Compound; Symmetry; System; Theory; Remark; Result
Hf4SnPbAs6; I-42m; +0.8% biaxial strain in the (100) plane; optB88-vdW; doubtful; density of states within about 0.4 eV of the Fermi energy 0.404 states/eV per atom
MgPt₂Ta; No. 123; -; PBEsol; -; density of states within about 0.4 eV of the Fermi energy 0.408 states/eV per atom
InSb; No. 63; +1.2% biaxial strain in the (010) plane; r2SCAN; -; "density of states within about 0.4 eV of the Fermi energy 0.387 states/eV per atom; strain energy per atom 2.101 meV per atom; mean biaxial stress (tension positive) 0.822 GPa"
AlAs₃Ga₂; No. 22; -; optB88-vdW; -; density of states within about 0.4 eV of the Fermi energy 0.342 states/eV per atom
Al₈NiPt₃; No. 221; -; HSE06; -; density of states within about 0.4 eV of the Fermi energy 0.347 states/eV per atom
Ru₅Ta; No. 38; -; AM05; -; density of states within about 0.4 eV of the Fermi energy 0.984 states/eV per atom
Al₂Ru; No. 123; -; LDA; -; "density of states within about 0.4 eV of the Fermi energy 0.402 states/eV per atom; maximum zone-centre phonon frequency ω_max of the modelled cell 418.5 cm⁻¹"
FeGaGe; No. 129; -; HSE06; -; density of states within about 0.4 eV of the Fermi energy 0.301 states/eV per atom